Formula, Symmetry, System, Theory, Remark, Result, lab value
P2/c MgWO4(010) on P2/c ZnWO4(010), -, -, r²SCAN+rVV10, -, W_sep 1.54 J/m^2; smallest cross-interface atomic separation 2.14 Å; interfacial dipole shift -0.179 eV, -
monolayer MoSSe (S side down) on NbSe2, -, -, r²SCAN+rVV10 with HSE06 band edges, "this method failed a lab check: a barrier's change between two contacts, against spectra", n-type Schottky barrier 1.13 eV; p-type Schottky barrier 0.815 eV, -
Si2N2O(110)/MgSiN2(010) interface, -, -, r²SCAN+rVV10, -, W_sep 3.96 J/m^2; smallest cross-interface atomic separation 1.69 Å; interfacial dipole shift 0.144 eV, -
ScAuSn(100)/MgO(100) interface, -, -, r²SCAN+rVV10, -, W_sep 0.551 J/m^2; smallest cross-interface atomic separation 2.45 Å; interfacial dipole shift 0.951 eV, -
Cr3Si on Si(111), -, -, r²SCAN with HSE06 band edges, -, n-type Schottky barrier 0.472 eV; p-type Schottky barrier 0.647 eV, -
trigonal MgInIO6, P321, -, HSE, -, "computed smallest direct band-gap energy Eg,dir 3.64 eV", -
rock-salt ZrN, Fm-3m, -, the RPA on formation and cohesion (on r²SCAN's orbitals), from hcp Zr, formation energy in the random phase approximation -1.85 eV per atom, formation enthalpy = -366 kJ/mol (cubic)
R-3m PdCoO2(01-12) on Fd-3m ZnFe2O4(110), -, -, r²SCAN+rVV10 with HSE06 band edges, this method failed a lab check: a barrier's change between two metals on one substrate, n-type Schottky barrier 1.35 eV; p-type Schottky barrier 1.54 eV, -
tetragonal Hf2Si, I4/mcm, -, r²SCAN, -, density ρ 11.50 g/cm3; decomposition energy ΔEd (compound minus competing phases) -75 meV atom⁻¹; crystal binding energy relative to isolated atoms 6.59 eV per atom; N(EF) 0.38 per eV per atom, density = 11.49 g/cm³ (Al2Cu type)
P-3m1 La2O2S(0001) on Pnma SrGd2O4(001), -, -, r²SCAN+rVV10, -, W_sep 1.14 J/m^2; smallest cross-interface atomic separation 2.33 Å; interfacial dipole shift 0.203 eV, -
SnS2(0001)/LiC(101) interface, -, -, r²SCAN+rVV10, -, W_sep 0.270 J/m^2; smallest cross-interface atomic separation 2.66 Å; interfacial dipole shift -0.0340 eV, -
hexagonal Ta2Be3Ge, P6_3/mmc, face: (0 0 1), r²SCAN, -, (001) surface energy (lowest-energy termination) 1.46 J/m^2; (001) work function for the energetically most favorable termination 4.44 eV, -
BaSnO3(110)/CuInSe2(110), -, -, r²SCAN+rVV10 with HSE06 band edges, -, ΔEv (film relative to the substrate) -2.50 eV; ΔEc (film relative to the substrate) -0.662 eV, -
tetragonal ScZrTaOs3, P4mm, -, r²SCAN, -, net spin moment 0.00 μ_B/atom, -
Nb(110)/Ta2C(01−11) (anti-CdI2 type), -, -, r²SCAN+rVV10, -, W_sep 4.21 J/m^2; work of adhesion (capped at twice the metal surface energy) 4.21 J/m^2; θc 45.7 degrees; interface distance d_int 2.16 Å, -
CdF2(111)/SbI3(0001) interface, -, -, r²SCAN+rVV10, -, W_sep 0.271 J/m^2; smallest cross-interface atomic separation 3.07 Å; interfacial dipole shift 0.361 eV, -